Relaxed structures from a DFT study of Au on Ga's site at the perfect screw dislocation in GaAs (F-43m)

They can include metastable forms and reference structures, such as a clean host or a free molecule. Learned potentials proposed many of the starting structures, and made any amorphous part.

The defect in the dipole's cell (As288AuGa287), relaxed in r2SCAN:
576
Lattice="21.2493 -19.6576 2.0034 20.655 19.6576 -2.0062 0 0 16.0337" pbc="T T T"
Ga 30.112 10.241 -0.971
As 13.844 9.348 -0.753
As 27.782 9.465 -0.753
Ga 13.838 6.894 -0.678
As 25.467 6.195 -0.563
Ga 16.157 10.185 -0.6
Ga 23.125 10.265 -0.568
As 16.153 12.638 -0.567
Ga 25.432 13.559 -0.594
As 18.512 6.125 -0.505
Ga 20.82 6.97 -0.489
As 20.812 9.423 -0.531
As 23.117 12.72 -0.508
Ga 18.46 13.483 -0.475
Ga 18.539 3.674 -0.36
As 18.435 15.934 -0.331
Ga 20.734 16.786 -0.297
Ga 40.703 0.395 0.029
As 20.657 19.234 -0.033
Ga 5.788 0.483 0.115
As 25.711 -3.655 0.397
Ga 14.125 -2.952 0.384
As 5.687 2.922 0.388
Ga 28.043 -2.853 0.482
Ga 35.914 3.625 0.463
Ga 8.002 3.694 0.623
As 11.856 -3.878 0.695
As 33.647 2.714 0.68
As 8.01 6.16 0.736
As 30.406 -6.942 0.837
Ga 11.814 -6.293 0.775
Ga 31.308 6.955 0.904
As 10.337 9.401 0.981
As 31.29 9.414 0.982
As 9.462 -6.963 1.12
Ga 10.33 6.939 1.063
Ga 32.709 -6.093 1.173
As 32.683 -3.592 1.223
As 28.963 6.212 1.209
Ga 12.665 10.188 1.197
As 12.728 2.785 1.331
Ga 28.908 3.772 1.267
Ga 26.619 10.283 1.29
As 15.019 6.092 1.371
As 17.326 9.379 1.42
As 24.299 9.458 1.42
As 26.619 12.743 1.362
Ga 14.985 13.458 1.424
Ga 7.043 -2.766 1.528
Ga 15.031 3.635 1.52
As 21.99 6.16 1.525
Ga 17.333 6.925 1.473
Ga 24.299 7.004 1.451
Ga 19.638 10.221 1.473
As 19.628 12.674 1.521
Ga 21.936 13.517 1.52
As 4.743 -3.639 1.583
Ga 35.027 -2.842 1.587
As 26.625 2.938 1.583
As 10.714 -0.565 1.661
As 19.71 2.851 1.681
Ga 22.008 3.707 1.665
As 21.902 15.968 1.676
As 34.844 -0.414 1.9
Ga 12.948 0.371 1.92
Ga 26.633 0.511 1.933
As 17.504 -0.452 2.025
As 24.38 -0.393 2
Ga 2.278 0.436 2.004
Ga 19.794 0.405 1.972
Ga 37.166 0.368 2.026
As 6.961 -0.332 2.096
As 19.997 -16.81 2.3
Ga 22.299 -15.959 2.312
As 22.206 -3.687 2.296
Ga 17.572 -2.903 2.277
Ga 24.51 -2.841 2.336
As 22.28 -13.503 2.449
As 19.927 -6.981 2.447
As 15.271 -3.749 2.406
As 37.162 2.822 2.389
Ga 4.53 3.727 2.41
Ga 17.626 -12.731 2.498
Ga 24.591 -12.668 2.521
As 17.626 -10.273 2.548
Ga 19.937 -9.438 2.497
Ga 15.281 -6.203 2.542
Ga 22.236 -6.143 2.451
As 15.317 -13.563 2.604
As 24.591 -10.208 2.551
As 26.909 -6.91 2.612
As 29.256 -3.632 2.635
Ga 10.614 -2.911 2.614
Ga 26.904 -9.369 2.682
As 9.176 3.013 2.724
Ga 32.565 3.695 2.696
Ga 12.969 -9.474 2.763
As 12.97 -7.024 2.776
Ga 29.242 -6.114 2.79
As 32.468 6.144 2.867
Ga 30.116 10.251 3.04
Ga 9.078 0.608 3.069
As 11.524 6.107 3.135
As 33.918 -7.014 3.17
Ga 8.292 -6.096 3.189
As 30.169 3.035 3.222
Ga 11.524 3.641 3.23
Ga 31.561 -2.923 3.323
Ga 13.841 6.92 3.329
Ga 27.787 7.002 3.258
As 13.834 9.38 3.252
As 27.789 9.459 3.262
As 8.317 -3.627 3.362
Ga 16.156 10.188 3.407
Ga 23.121 10.257 3.44
As 16.15 12.64 3.437
Ga 25.429 13.55 3.406
As 18.505 6.111 3.501
As 25.466 6.198 3.452
Ga 20.814 6.96 3.52
As 20.809 9.414 3.475
As 23.116 12.71 3.496
Ga 18.459 13.486 3.532
As 36.222 -3.751 3.55
Ga 3.547 -2.833 3.647
As 16.218 2.811 3.584
Ga 18.528 3.658 3.649
Ga 25.462 3.752 3.594
Ga 38.52 -2.897 3.693
As 23.172 2.891 3.692
As 18.434 15.939 3.677
Ga 20.734 16.792 3.714
Ga 29.878 0.751 3.818
As 38.459 -0.446 3.945
As 3.39 -0.395 3.988
As 20.957 -0.424 3.999
As 27.785 -0.385 3.992
Ga 16.266 0.373 3.969
Ga 23.229 0.444 3.969
Ga 40.748 0.402 4.004
As 20.649 19.24 3.991
As 13.939 -0.481 4.071
Ga 5.656 0.438 4.075
Ga 33.968 0.408 4.063
As 23.477 -16.773 4.29
Ga 18.814 -15.999 4.335
As 18.738 -3.725 4.297
Ga 21.036 -2.873 4.268
Ga 18.762 -6.179 4.444
As 25.685 -3.65 4.412
Ga 14.079 -2.925 4.391
As 5.709 2.906 4.397
As 18.801 -13.539 4.478
As 25.76 -13.476 4.531
Ga 21.111 -12.7 4.462
As 21.104 -10.241 4.503
Ga 23.418 -9.406 4.539
As 16.454 -7.016 4.532
As 23.408 -6.947 4.482
Ga 28.006 -2.85 4.522
As 31.742 -0.599 4.46
Ga 35.997 3.638 4.458
Ga 14.15 -12.747 4.649
Ga 16.46 -9.47 4.569
Ga 25.722 -6.115 4.574
As 33.679 2.812 4.647
Ga 28.074 -12.659 4.701
As 14.147 -10.297 4.72
As 28.076 -10.206 4.708
As 11.746 -3.659 4.681
Ga 7.996 3.83 4.682
Ga 11.761 -6.144 4.776
As 7.987 6.252 4.759
Ga 30.404 -9.431 4.936
As 30.416 -6.975 4.853
Ga 31.292 6.966 4.923
As 10.341 9.407 4.992
As 31.285 9.421 4.998
As 9.452 -6.943 5.137
Ga 10.334 6.95 5.07
Ga 32.772 -6.298 5.178
As 32.818 -3.876 5.248
As 28.963 6.182 5.233
Ga 12.67 10.175 5.24
Ga 28.934 3.729 5.349
Ga 26.607 10.287 5.293
As 12.72 2.734 5.369
As 15.012 6.073 5.374
As 17.327 9.368 5.422
As 24.292 9.455 5.43
As 26.603 12.739 5.372
Ga 14.993 13.441 5.44
Ga 7.063 -2.809 5.501
Ga 15.027 3.61 5.535
As 21.984 6.159 5.534
Ga 17.328 6.913 5.481
Ga 24.293 7.002 5.465
Ga 19.638 10.218 5.478
As 19.633 12.673 5.524
Ga 21.944 13.52 5.524
As 4.75 -3.655 5.582
Ga 35.097 -2.944 5.573
As 26.625 2.923 5.602
Ga 9.043 0.555 5.674
As 19.706 2.852 5.689
Ga 22.004 3.708 5.678
As 21.918 15.974 5.677
As 17.5 -0.459 5.974
As 35.152 -0.496 5.955
As 6.835 -0.389 6.026
As 24.368 -0.395 6.014
Ga 2.285 0.437 6.049
Ga 19.78 0.404 5.952
Ga 37.398 0.377 6.022
Ga 26.633 0.487 5.963
Ga 12.853 0.33 6.134
As 20.006 -16.808 6.299
Ga 22.306 -15.963 6.314
As 22.197 -3.69 6.311
Ga 17.561 -2.906 6.273
As 15.263 -3.757 6.387
Ga 24.497 -2.839 6.36
As 37.199 2.812 6.396
Ga 4.53 3.725 6.391
As 22.286 -13.507 6.455
Ga 17.632 -12.732 6.507
Ga 24.595 -12.669 6.53
Ga 19.935 -9.441 6.508
As 19.923 -6.984 6.46
Ga 15.278 -6.21 6.538
Ga 22.233 -6.146 6.464
As 15.318 -13.561 6.618
As 17.623 -10.275 6.561
As 24.587 -10.214 6.559
As 26.898 -6.941 6.615
As 29.234 -3.683 6.625
Ga 12.963 -9.473 6.74
Ga 26.905 -9.399 6.686
As 12.96 -7.02 6.725
As 9.17 2.867 6.657
Ga 29.223 -6.145 6.791
Ga 10.612 -3.014 6.828
Ga 32.455 3.642 6.774
As 32.462 6.109 6.86
As 31.691 -0.635 6.993
As 10.7 -0.589 7.084
As 11.508 6.098 7.139
Ga 30.107 10.248 7.053
As 33.924 -7.033 7.245
Ga 8.27 -6.104 7.21
Ga 31.588 -3.066 7.162
Ga 11.478 3.637 7.205
As 30.129 2.867 7.298
Ga 13.839 6.886 7.337
Ga 27.768 7.026 7.251
As 13.845 9.337 7.263
As 27.777 9.471 7.259
As 8.274 -3.648 7.403
Ga 16.161 10.169 7.412
Ga 23.122 10.267 7.449
As 16.162 12.618 7.442
Ga 25.43 13.562 7.42
As 18.509 6.125 7.513
As 25.461 6.189 7.459
Ga 20.818 6.97 7.53
As 20.809 9.423 7.487
As 23.115 12.722 7.509
Ga 18.467 13.474 7.539
As 36.232 -3.766 7.584
Ga 3.565 -2.825 7.647
As 16.24 2.818 7.602
Ga 25.472 3.737 7.618
Ga 38.53 -2.91 7.712
As 23.169 2.89 7.702
Ga 18.536 3.674 7.66
As 18.448 15.925 7.686
Ga 20.745 16.783 7.718
Ga 33.854 0.326 7.886
As 38.478 -0.463 8.013
As 3.492 -0.382 8.004
As 20.916 -0.421 8.007
As 27.769 -0.403 7.984
Ga 16.429 0.384 7.974
Ga 23.2 0.442 7.977
Ga 40.753 0.4 8.039
As 20.671 19.23 7.988
As 14.189 -0.502 8.059
Ga 5.792 0.482 8.13
As 23.475 -16.77 8.302
Ga 18.841 -15.992 8.343
As 18.718 -3.722 8.304
Ga 21.016 -2.871 8.276
Ga 29.978 0.56 8.297
As 25.689 -3.669 8.413
Ga 14.124 -2.951 8.402
As 5.686 2.92 8.406
As 18.809 -13.538 8.486
As 25.763 -13.477 8.543
Ga 21.117 -12.701 8.468
As 21.106 -10.245 8.51
Ga 23.417 -9.41 8.548
As 16.438 -7.014 8.542
As 23.405 -6.955 8.49
Ga 18.749 -6.178 8.453
Ga 28 -2.828 8.505
Ga 35.989 3.605 8.457
Ga 16.447 -9.472 8.579
Ga 25.719 -6.124 8.578
As 33.675 2.735 8.626
Ga 8.001 3.691 8.64
Ga 14.137 -12.745 8.66
Ga 28.07 -12.64 8.746
As 14.125 -10.281 8.726
As 28.075 -10.192 8.735
As 11.855 -3.877 8.714
Ga 11.813 -6.292 8.794
As 8.008 6.155 8.753
Ga 30.409 -9.428 8.95
As 30.409 -6.966 8.861
Ga 31.294 6.961 8.924
As 10.336 9.389 9.001
As 31.293 9.419 9.002
As 9.459 -6.958 9.141
Ga 10.328 6.931 9.081
Ga 32.73 -6.191 9.202
As 28.946 6.254 9.222
Ga 12.669 10.158 9.223
As 32.737 -3.722 9.272
As 12.727 2.786 9.349
Ga 28.959 3.83 9.287
Ga 26.611 10.295 9.301
As 15.017 6.093 9.391
As 17.324 9.38 9.442
As 24.295 9.461 9.437
As 26.616 12.752 9.377
Ga 14.993 13.426 9.431
Ga 7.041 -2.764 9.546
Ga 15.029 3.636 9.539
As 21.987 6.161 9.544
Ga 17.331 6.926 9.493
Ga 24.296 7.008 9.468
Ga 19.635 10.221 9.492
As 19.625 12.674 9.543
Ga 21.934 13.518 9.539
As 4.741 -3.637 9.601
Ga 35.064 -2.943 9.584
As 26.669 2.907 9.598
As 10.713 -0.563 9.678
As 19.707 2.853 9.702
Ga 22.006 3.707 9.687
As 21.899 15.968 9.699
As 34.949 -0.501 9.905
Ga 12.947 0.372 9.937
Ga 26.62 0.44 9.946
As 17.499 -0.452 10.049
As 24.349 -0.398 10.015
Ga 2.289 0.435 10.023
Ga 19.787 0.407 10.002
Ga 37.261 0.364 10.02
As 6.959 -0.331 10.116
As 20.012 -16.809 10.314
Ga 22.312 -15.957 10.329
As 22.192 -3.695 10.31
Ga 17.57 -2.903 10.298
As 15.27 -3.749 10.424
Ga 24.489 -2.842 10.35
As 37.177 2.807 10.41
Ga 4.529 3.726 10.429
As 22.283 -13.502 10.466
Ga 17.627 -12.747 10.514
Ga 24.593 -12.668 10.538
Ga 19.931 -9.448 10.513
As 19.919 -6.991 10.463
Ga 22.227 -6.15 10.467
As 15.311 -13.585 10.614
As 17.618 -10.287 10.564
As 24.59 -10.21 10.568
As 26.906 -6.917 10.624
Ga 15.281 -6.203 10.56
As 29.264 -3.642 10.62
Ga 10.613 -2.907 10.631
Ga 26.903 -9.373 10.699
As 9.175 3.013 10.743
Ga 12.97 -9.472 10.781
As 12.97 -7.023 10.794
Ga 29.235 -6.113 10.8
Ga 32.503 3.643 10.771
Ga 30.045 0.615 10.857
As 32.484 6.11 10.855
Ga 9.076 0.608 11.088
Ga 30.116 10.261 11.054
As 33.927 -7.056 11.208
Ga 8.289 -6.089 11.207
As 30.143 3.016 11.24
Ga 11.523 3.641 11.249
As 11.523 6.107 11.155
Ga 31.591 -2.964 11.296
Ga 27.773 7.04 11.264
As 13.832 9.378 11.285
As 27.782 9.487 11.274
As 8.316 -3.621 11.382
Ga 13.841 6.919 11.354
Ga 16.152 10.194 11.429
Ga 25.427 13.55 11.425
As 18.503 6.115 11.521
As 25.468 6.196 11.461
Ga 20.813 6.963 11.538
As 20.808 9.417 11.495
Ga 23.12 10.259 11.458
As 16.141 12.647 11.466
As 23.113 12.712 11.516
As 36.24 -3.792 11.56
As 16.217 2.813 11.604
Ga 25.484 3.742 11.575
Ga 18.452 13.489 11.553
Ga 38.527 -2.908 11.706
Ga 3.544 -2.834 11.667
As 23.184 2.893 11.707
Ga 18.526 3.661 11.669
As 18.419 15.94 11.707
Ga 20.72 16.792 11.737
As 27.948 -0.33 11.926
As 38.462 -0.462 11.977
As 3.387 -0.396 12.012
As 20.966 -0.422 12.025
Ga 34.002 0.346 12.048
Ga 16.265 0.376 11.991
Ga 23.24 0.446 11.991
Ga 40.747 0.394 12.02
As 20.631 19.239 12.019
As 31.757 -0.605 12.087
As 13.939 -0.479 12.09
Ga 5.653 0.438 12.097
As 23.477 -16.775 12.312
As 18.74 -3.725 12.316
Ga 21.039 -2.873 12.287
Ga 18.829 -16.005 12.352
As 25.693 -3.646 12.406
Ga 14.081 -2.922 12.409
As 5.708 2.906 12.416
As 18.801 -13.546 12.497
As 25.758 -13.479 12.55
Ga 21.111 -12.703 12.479
As 21.102 -10.244 12.519
As 16.455 -7.019 12.549
As 23.407 -6.947 12.495
Ga 18.763 -6.18 12.462
Ga 27.996 -2.78 12.461
Ga 36.002 3.628 12.487
Ga 16.46 -9.474 12.586
Ga 23.416 -9.407 12.555
Ga 25.721 -6.109 12.581
Ga 14.155 -12.759 12.667
Ga 28.072 -12.663 12.719
As 14.149 -10.306 12.733
As 28.072 -10.211 12.725
As 11.747 -3.655 12.697
As 33.707 2.765 12.655
Ga 7.995 3.832 12.701
Ga 11.762 -6.139 12.792
As 7.987 6.254 12.777
Ga 30.399 -9.433 12.95
As 30.406 -6.981 12.865
Ga 31.303 6.963 12.919
As 10.338 9.414 13.01
As 31.293 9.42 13
Ga 10.332 6.956 13.088
As 9.453 -6.935 13.153
Ga 32.76 -6.304 13.196
As 32.817 -3.895 13.242
As 28.96 6.23 13.225
Ga 28.941 3.793 13.28
Ga 12.662 10.194 13.266
Ga 26.607 10.289 13.315
As 12.721 2.736 13.387
As 15.013 6.075 13.396
As 17.324 9.376 13.445
As 24.293 9.455 13.446
As 26.604 12.74 13.392
Ga 7.061 -2.807 13.52
Ga 17.327 6.92 13.501
Ga 24.296 7.002 13.472
Ga 19.637 10.222 13.498
As 19.629 12.677 13.545
Ga 14.976 13.469 13.467
Ga 21.94 13.522 13.544
As 4.748 -3.655 13.603
Ga 35.101 -2.947 13.555
As 26.653 2.938 13.596
Ga 15.027 3.611 13.555
As 21.988 6.16 13.55
Ga 9.042 0.556 13.693
As 19.71 2.853 13.704
Ga 22.008 3.709 13.684
As 21.911 15.976 13.697
Ga 26.727 0.491 13.885
As 35.092 -0.56 13.965
As 17.506 -0.457 13.994
As 6.834 -0.388 14.046
As 24.44 -0.384 14.017
Ga 37.314 0.343 14.038
Ga 19.788 0.405 13.973
Ga 2.271 0.435 14.072
Ga 12.851 0.331 14.152
As 19.996 -16.816 14.326
Ga 22.297 -15.969 14.335
As 22.217 -3.682 14.327
Ga 17.565 -2.905 14.291
As 15.267 -3.755 14.404
Ga 24.523 -2.833 14.362
As 37.16 2.791 14.44
Ga 4.526 3.726 14.41
As 22.28 -13.512 14.474
Ga 17.632 -12.735 14.529
Ga 24.589 -12.675 14.548
Ga 19.938 -9.439 14.526
As 19.93 -6.981 14.477
Ga 22.241 -6.14 14.479
As 15.32 -13.567 14.637
As 17.626 -10.276 14.578
As 24.579 -10.221 14.575
As 26.881 -6.954 14.625
Ga 15.281 -6.208 14.554
As 29.183 -3.708 14.585
As 31.605 -0.656 14.571
Ga 26.895 -9.408 14.701
As 12.963 -7.016 14.738
As 9.171 2.869 14.674
Ga 12.968 -9.469 14.752
Ga 29.198 -6.156 14.798
Ga 10.612 -3.012 14.845
Ga 32.568 3.65 14.812
As 32.471 6.122 14.86
Ga 31.502 -3.035 15.077
As 10.699 -0.588 15.103
Ga 8.27 -6.103 15.227
Ga 11.479 3.641 15.223
As 11.508 6.103 15.156
As 33.908 -7.01 15.274
Ga 29.798 0.668 15.268
As 30.149 3.026 15.25
Ga 27.781 7.018 15.271
As 8.274 -3.647 15.42
As 36.189 -3.742 15.618
As 16.242 2.818 15.618
Ga 25.466 3.746 15.591
Ga 38.491 -2.9 15.737
Ga 3.559 -2.826 15.667
As 23.174 2.89 15.71
Au 33.536 0.214 15.868
As 38.42 -0.456 16.044
As 3.486 -0.383 16.023
As 20.949 -0.417 16.019
Ga 16.429 0.383 15.99
Ga 23.244 0.443 15.977
As 14.189 -0.502 16.075
As 27.817 -0.399 16.053
As 23.47 -16.771 16.322
As 18.73 -3.716 16.32
Ga 21.032 -2.867 16.29
Ga 18.803 -16.008 16.369
As 18.801 -13.547 16.507
Ga 21.109 -12.705 16.486
As 21.106 -10.246 16.528
As 23.412 -6.949 16.507
Ga 18.756 -6.172 16.469
As 25.762 -13.475 16.56
Ga 16.453 -9.464 16.596
Ga 23.418 -9.408 16.566
As 16.444 -7.007 16.558
Ga 25.728 -6.118 16.593
Ga 14.143 -12.732 16.681
As 14.13 -10.27 16.74
Ga 28.07 -12.635 16.763
As 28.077 -10.185 16.75
Ga 30.41 -9.409 16.965
